We ran HSE06 hybrid DFT on BrCl6Cs2Cu in I4/mmm and found that its volume per atom is 33 Å³ per atom.

We ran DFT-LDA on VMnAl2 in P4/mmm and found that its lowest q = 0 optical phonon frequency ν_opt (minus sign if imaginary) is 190.8 1/cm.

We ran WC on YPt7 in Fm-3m (on the lattice of ScPt7) (remark: doubtful) and found that its density of electronic states g(E) within roughly 0.2 eV on either side of the Fermi level is 0.969 states/eV per atom.

When Mn2Sn intermetallic in P-62m (spins ferromagnetic) is calculated with DFT (PBEsol), the density of electronic states g(E) within roughly 0.2 eV on either side of the Fermi level is 0.864 states/eV per atom, the spin polarisation in the vicinity of the Fermi level is -60.99 % and the maximum spin magnetic moment on a single atom is 3.180 Bohr magnetons.

We ran TPSS on Mg2ZrPbO6 (magnesium zirconium lead oxide) in R3 and found that its heat of formation is -2.4 eV/atom.

We ran DFT (PBEsol) on CaPtInSn in Cmc21 (at 2 GPa) and found that its density of electronic states g(E) within roughly 0.2 eV on either side of the Fermi level is 0.338 states/eV per atom, its Voigt–Reuss–Hill shear modulus is 40.17 GPa, its E_Hill is 104.7 GPa, its Poisson's ratio (Hill) is 0.302, its polycrystalline longitudinal sound velocity is 3.968 km s⁻¹ and its polycrystalline shear wave velocity is 2.112 km s⁻¹.

When TaWCr2C4 (tantalum tungsten chromium carbide) in C2/m is calculated with DFT (PBEsol), the polycrystalline longitudinal sound velocity is 6.941 km s⁻¹, the polycrystalline shear wave velocity is 3.925 km s⁻¹ and the θD from the mean sound velocity is 612.4 K.

When Cu2MgSiTe4 in I-42m is calculated with PET-OMat-S+D3(BJ) (machine-learned potential), the volume per atom is 27 Å³ per atom.

We ran RPA@r2SCAN on SSeTe2W2 in P3m1 and found that its heat of formation is -0.4 eV/atom.

When Mg2Ta2O7 (magnesium tantalum oxide) in C2/m is calculated with MACE-MPA-0 (machine-learned potential), the lowest q = 0 optical phonon frequency ν_opt (minus sign if imaginary) is 51.30 1/cm.

When RbPbBi in P63mc (+2% biaxial strain in the (11-20) plane) is calculated with PET-OMAD-S (machine-learned potential), the total energy per atom referenced to zero strain is 2.367 meV atom⁻¹ and the avg. in-plane stress (+ = tension) is 0.485 GPa.

When Ba6Ni5Se15 (barium nickel selenide) in R32 is calculated with r2SCAN meta-GGA (remark: doubtful: a missing or small moment may come from starting with too little spin, or none), the computed Eg is 0.0 eV.

When V3As2 in P4/m (-4.5% biaxial strain in the (110) plane, other dimensions held) is calculated with DFT (PBEsol) (remark: doubtful), the total energy per atom referenced to zero strain is 78.04 meV atom⁻¹.

When C28H30O2S2 in P-1 (at 3 GPa) is calculated with TASK, the average electron effective mass is 1.23 m_e.

We ran r2SCAN meta-GGA on GeNi2Si in P21/m (-1% biaxial strain in the (001) plane) and found that its lattice parameter a is 5.181 Å, its length of lattice vector b is 3.332 Å, its c lattice constant is 5.780 Å, its density ρ is 7.259 g/cm³, its average nearest-neighbor distance is 2.286 Å and its minimum distance from Si to its nearest neighbors is 2.256 Å.

We ran SevenNet-0+D3(BJ) (machine-learned potential) on Br4Cs2F2Ti in C2/m (remark: without LO-TO splitting) and found that its maximum zone-center phonon frequency (no LO-TO splitting) is 609 1/cm.